Computed values

At the DFT (PBEsol) level, PbMg4S3Se2 (Imm2) shows a conduction-band effective mass of 1.09 mₑ.